Calculated properties

A sheet of ScTeI was studied in HSE, where its calculated energy band gap equals 2.12 eV.

Within DFT-LDA, trigonal In₂AlAsSb₂ (P3m1, No. 156) ((0001)-plane biaxial strain: +3%, cell clamped out of plane) is found to have a calculated energy band gap of 0.00 eV.